Ga2Te5 (I4/m)
functional: a learned potential, on slabs that it relaxed and DFT didn't
area-weighted surface energy of the Wulff shape (MLIP-relaxed slabs, no DFT relaxation): 0.39 J m-2
relative area of the predominant {hkl} family on the equilibrium crystal shape (ECS), from MLIP-optimized slabs without DFT reoptimization: 24 %
equilibrium crystal shape (ECS) flatness (slabs relaxed by ML potential, not DFT): 1
equilibrium crystal shape (ECS) elongation from MLFF-relaxed slabs without DFT relaxation: 1.53
sphericity of the equilibrium crystal shape from slabs relaxed with a machine-learning potential rather than DFT: 0.94

VO(OH) (I4/m)
functional: a learned potential, on slabs that it relaxed and DFT didn't
area-weighted surface energy of the Wulff shape (MLIP-relaxed slabs, no DFT relaxation): 0.66 J m-2
relative area of the predominant {hkl} family on the equilibrium crystal shape (ECS), from MLIP-optimized slabs without DFT reoptimization: 69 %
equilibrium crystal shape (ECS) flatness (slabs relaxed by ML potential, not DFT): 1
equilibrium crystal shape (ECS) elongation from MLFF-relaxed slabs without DFT relaxation: 1.95
sphericity of the equilibrium crystal shape from slabs relaxed with a machine-learning potential rather than DFT: 0.84

KNi2Si2 (I4/mmm)
functional: a learned potential, on slabs that it relaxed and DFT didn't
area-weighted surface energy of the Wulff shape (MLIP-relaxed slabs, no DFT relaxation): 0.60 J m-2
relative area of the predominant {hkl} family on the equilibrium crystal shape (ECS), from MLIP-optimized slabs without DFT reoptimization: 91 %
equilibrium crystal shape (ECS) flatness (slabs relaxed by ML potential, not DFT): 1.6
equilibrium crystal shape (ECS) elongation from MLFF-relaxed slabs without DFT relaxation: 1
sphericity of the equilibrium crystal shape from slabs relaxed with a machine-learning potential rather than DFT: 0.83

NiFe4Te4 (I4/m)
functional: a learned potential, on slabs that it relaxed and DFT didn't
area-weighted surface energy of the Wulff shape (MLIP-relaxed slabs, no DFT relaxation): 0.50 J m-2
relative area of the predominant {hkl} family on the equilibrium crystal shape (ECS), from MLIP-optimized slabs without DFT reoptimization: 65 %
equilibrium crystal shape (ECS) flatness (slabs relaxed by ML potential, not DFT): 1
equilibrium crystal shape (ECS) elongation from MLFF-relaxed slabs without DFT relaxation: 2.18
sphericity of the equilibrium crystal shape from slabs relaxed with a machine-learning potential rather than DFT: 0.84

Li2Zr5O2 (R3m)
functional: a learned potential, on slabs that it relaxed and DFT didn't
area-weighted surface energy of the Wulff shape (MLIP-relaxed slabs, no DFT relaxation): 0.57 J m-2
relative area of the predominant {hkl} family on the equilibrium crystal shape (ECS), from MLIP-optimized slabs without DFT reoptimization: 78 %
equilibrium crystal shape (ECS) flatness (slabs relaxed by ML potential, not DFT): 6.24
equilibrium crystal shape (ECS) elongation from MLFF-relaxed slabs without DFT relaxation: 1
sphericity of the equilibrium crystal shape from slabs relaxed with a machine-learning potential rather than DFT: 0.56

LiFeO2 (Pna21)
functional: a learned potential, on slabs that it relaxed and DFT didn't
area-weighted surface energy of the Wulff shape (MLIP-relaxed slabs, no DFT relaxation): 1.46 J m-2
relative area of the predominant {hkl} family on the equilibrium crystal shape (ECS), from MLIP-optimized slabs without DFT reoptimization: 17 %
equilibrium crystal shape (ECS) flatness (slabs relaxed by ML potential, not DFT): 1.09
equilibrium crystal shape (ECS) elongation from MLFF-relaxed slabs without DFT relaxation: 1.01
sphericity of the equilibrium crystal shape from slabs relaxed with a machine-learning potential rather than DFT: 0.96

NdTaO4 (I-4)
functional: a learned potential, on slabs that it relaxed and DFT didn't
area-weighted surface energy of the Wulff shape (MLIP-relaxed slabs, no DFT relaxation): 0.82 J m-2
relative area of the predominant {hkl} family on the equilibrium crystal shape (ECS), from MLIP-optimized slabs without DFT reoptimization: 44 %
equilibrium crystal shape (ECS) flatness (slabs relaxed by ML potential, not DFT): 1.27
equilibrium crystal shape (ECS) elongation from MLFF-relaxed slabs without DFT relaxation: 1
sphericity of the equilibrium crystal shape from slabs relaxed with a machine-learning potential rather than DFT: 0.90

LiCu2PSe4 (I-4)
functional: a learned potential, on slabs that it relaxed and DFT didn't
area-weighted surface energy of the Wulff shape (MLIP-relaxed slabs, no DFT relaxation): 0.44 J m-2
relative area of the predominant {hkl} family on the equilibrium crystal shape (ECS), from MLIP-optimized slabs without DFT reoptimization: 54 %
equilibrium crystal shape (ECS) flatness (slabs relaxed by ML potential, not DFT): 1
equilibrium crystal shape (ECS) elongation from MLFF-relaxed slabs without DFT relaxation: 1.15
sphericity of the equilibrium crystal shape from slabs relaxed with a machine-learning potential rather than DFT: 0.94